Calculations on the (101̄0) facet of hexagonal TaFeGe (P6̄2m) (5.4 Å thick film) with DFT-PBEsol yield a mean distance to the nearest neighbour of 2.481 Å, a distance between the film's outermost nuclei of 4.047 Å and a shortest distance between two atoms of 2.380 Å. Calculations on the (100) facet of tetragonal CaZn₃Ga (I4mm) (8.3 Å thick film) with DFT (r2SCAN) yield a mean distance to the nearest neighbour of 2.573 Å, a distance between the film's outermost nuclei of 6.592 Å and a shortest distance between two atoms of 2.377 Å. Calculations on the (010) surface of Au7Ag5 (C2/m) (13.0 Å film) with DFT (r2SCAN) yield a mean distance to the nearest neighbour of 2.842 Å, a distance between the film's outermost nuclei of 11.58 Å and a shortest distance between two atoms of 2.801 Å. With hybrid DFT (HSE06), we obtain for the (112̄0) facet of trigonal ordered Mg₀.₂₅Cd₀.₅Zn₀.₂₅Se (P3m1) (8.4 Å thick film) a mean distance to the nearest neighbour of 2.517 Å, a distance between the film's outermost nuclei of 6.953 Å and a shortest distance between two atoms of 2.376 Å. Calculations on the (010) facet of orthorhombic Pd₃As₂ (Ibam) (15.4 Å thick film) with DFT (r2SCAN) yield a mean distance to the nearest neighbour of 2.456 Å, a distance between the film's outermost nuclei of 13.16 Å and a shortest distance between two atoms of 2.409 Å. With rVV10, we obtain for a two-dimensional structure of tetragonal MnCoTe₂ (P4̄m2) (3-layer stack) a mean distance to the nearest neighbour of 2.585 Å, a height between the outermost atoms of 16.38 Å and a mean spacing of the layers of 6.417 Å. With DFT (r2SCAN), we obtain for the (100) facet of monoclinic BaMnAs₂O₈ (C2/m) (4.0 Å thick film) (remark: not the ground state) a mean distance to the nearest neighbour of 1.797 Å, a distance between the film's outermost nuclei of 3.267 Å and a shortest distance between two atoms of 1.650 Å. With DFT-PBEsol, we obtain for the (100) facet of tetragonal Ca₂CuFeO₃Se (P4/nmm) (9.5 Å thick film) a mean distance to the nearest neighbour of 2.107 Å, a distance between the film's outermost nuclei of 8.303 Å and a shortest distance between two atoms of 1.841 Å. With DFT (r2SCAN), we obtain for the (010) surface of NbSn (Cmcm) (10.2 Å film) a mean distance to the nearest neighbour of 2.843 Å, a distance between the film's outermost nuclei of 9.311 Å and a shortest distance between two atoms of 2.809 Å. Calculations on the (010) surface of NaCoNi2O6 (C2/m) (12.5 Å film) with DFT (r2SCAN) yield a mean distance to the nearest neighbour of 1.894 Å, a distance between the film's outermost nuclei of 10.90 Å and a shortest distance between two atoms of 1.783 Å. With DFT (r2SCAN), we obtain for the (110) facet of tetragonal MoRh₅Ga₄ (P4/mmm) (8.1 Å thick film) a mean distance to the nearest neighbour of 2.532 Å, a distance between the film's outermost nuclei of 6.622 Å and a shortest distance between two atoms of 2.451 Å. Calculations on the (100) facet of tetragonal Mg₈Bi (I4/mmm) (14.6 Å thick film) with DFT (r2SCAN) yield a mean distance to the nearest neighbour of 3.132 Å, a distance between the film's outermost nuclei of 12.79 Å and a shortest distance between two atoms of 3.114 Å. With hybrid DFT (HSE06), we obtain for the (112̄0) facet of trigonal ordered Mg₀.₂₅Zn₀.₇₅S₀.₂₅Se₀.₇₅ (P3m1) (7.9 Å thick film) a mean distance to the nearest neighbour of 2.386 Å, a distance between the film's outermost nuclei of 6.700 Å and a shortest distance between two atoms of 2.255 Å. Calculations on the (101) surface of GdPdSb2 (P4/nmm) (8.0 Å film) with DFT-PBEsol yield a mean distance to the nearest neighbour of 2.799 Å, a distance between the film's outermost nuclei of 7.557 Å and a shortest distance between two atoms of 2.585 Å. Calculations on the (112̄0) facet of hexagonal FrZnAs (P6̄m2) (6.4 Å thick film) with hybrid DFT (HSE06) yield a mean distance to the nearest neighbour of 2.785 Å, a distance between the film's outermost nuclei of 5.439 Å and a shortest distance between two atoms of 2.319 Å. Calculations on the (112̄0) facet of trigonal Zr₂S (P3̄m1) (10.6 Å thick film) with DFT (r2SCAN) yield a mean distance to the nearest neighbour of 2.548 Å, a distance between the film's outermost nuclei of 9.352 Å and a shortest distance between two atoms of 2.502 Å.